We ran r²SCAN on Ir [Fm-3m] (under a constant hydrostatic tension of 2 GPa, in tension along [111], other stresses relaxed, stress and strain counted from the hydrostatic state) (remark: past the first instability in r2SCAN) and found that its length of the most stretched Ir–Ir bond at 22.5% tensile strain is 3.120 Å.